Ga2Fe9Ge3Te8 (P3m1, #156) | r2SCAN | volume per atom: 22 Å^3/atom
GaZn2Ni3 (P-3m1, #164) | r2SCAN | density: 8.92 g/cm^3 | formation energy with respect to competing phases: 5 meV atom⁻¹ | cohesive energy E_c: 3.60 eV per atom | DOS at E_F: 0.55 per eV per atom
AuBe2 (Fd-3m), (100) surface | r2SCAN | surface energy σ: 1.6 J/m^2
V2Te2O7F2 (P-1, #2) | r2SCAN+U+rVV10 | four-phonon contribution to the total scattering rate of heat-carrying phonons at 300 K (BTE, r2SCAN+U): 29.0 % | phonon mean free path at 50% cumulative lattice thermal conductivity at 300 K (BTE, r2SCAN+U): 7.5 nm
RhMnTe (F-43m, #216) | phonons alone in PBEsol, with the spins held in order, at 300 K | phonon contribution to the electrical resistivity at 300 K: 42.81 μΩ cm
Ga2Al3BiSb3As (P1), (111) surface | r2SCAN | surface energy σ: 0.7 J/m^2
Zn2PdPt2O8 (C2/m) | r2SCAN | shear modulus G: 51 GPa | modulus of elasticity: 136 GPa
ordered BiTa1.5Nb1.5S6 (P-62m, #189) | HSE06 | formation energy: -1.1 eV per atom